{"formula": "orthorhombic Mo₃B₄", "sg": "Immm", "xc": "LDA", "remark": "doubtful: it includes the strain energy of another functional's geometry", "formation energy per atom [eV per atom]": -0.5}
{"formula": "monoclinic SrYO", "sg": "C2/m", "xc": "r2SCAN", "formation energy per atom [eV per atom]": -2.1}
{"formula": "tetragonal TiTaSi", "sg": "P4/nmm", "xc": "LDA", "remark": "doubtful: it includes the strain energy of another functional's geometry", "formation energy per atom [eV per atom]": -0.6}
{"formula": "monoclinic Y₄In₅Se₃", "sg": "C2/m", "xc": "SevenNet-l3i5 (machine-learned potential)", "formation energy per atom [eV per atom]": -0.9}
{"formula": "La2Te3MoO12", "sg": "Pnma", "xc": "HSE06", "formation energy per atom [eV per atom]": -2.0}
{"formula": "orthorhombic TaPt", "sg": "Pmma", "xc": "PBEsol", "formation energy per atom [eV per atom]": -0.7}
{"formula": "tetragonal TaPd₅Zn₄", "sg": "P4/mmm", "xc": "r2SCAN", "formation energy per atom [eV per atom]": -0.5}
{"formula": "orthorhombic Ni₃Cu", "sg": "Imm2", "xc": "PET-OMat-S (machine-learned potential)", "formation energy per atom [eV per atom]": 0.0}
{"formula": "monoclinic Ba₂GeBi₂", "sg": "C2/m", "xc": "r²SCAN+SOC", "remark": "doubtful: it includes the strain energy of another functional's geometry", "formation energy per atom [eV per atom]": -0.8}
{"formula": "cubic Hf₂CuGa", "sg": "Fm3̄m", "xc": "LDA", "remark": "doubtful: it includes the strain energy of another functional's geometry", "formation energy per atom [eV per atom]": -0.3}
{"formula": "rhombohedral Zn₂In₂S₅", "sg": "R3m", "case": "2D slab, 1 layer", "xc": "PBEsol+D3", "remark": "doubtful: it includes the strain energy of another functional's geometry", "formation energy per atom [eV per atom]": -0.6}
{"formula": "UFeGa", "sg": "P-62m", "xc": "PET-OMat-S (machine-learned potential)", "formation energy per atom [eV per atom]": -0.2}
{"formula": "cubic SnCoGe", "sg": "F4̄3m", "xc": "rMS-RPBEl", "remark": "doubtful: it includes the strain energy of another functional's geometry", "formation energy per atom [eV per atom]": -0.1}
{"formula": "monoclinic Al₂In₃NAs₃Sb", "sg": "Cm", "xc": "PET-OMAD-S (machine-learned potential)", "formation energy per atom [eV per atom]": -0.2}
{"formula": "Rb2Ag2CdHgSe4", "sg": "C222", "xc": "LDA", "remark": "doubtful: it includes the strain energy of another functional's geometry", "formation energy per atom [eV per atom]": -0.5}
{"formula": "trigonal Sc₉Bi₃CN₂", "sg": "P3̄m1", "xc": "optB88-vdW", "remark": "doubtful: it includes the strain energy of another functional's geometry", "formation energy per atom [eV per atom]": -1.0}